Simulation summary

ordered In0.5Al0.5As in No. 156, (11-20) slab, 4.1 Å thick film by HSE06 -> calculated electronic band gap 2.59 eV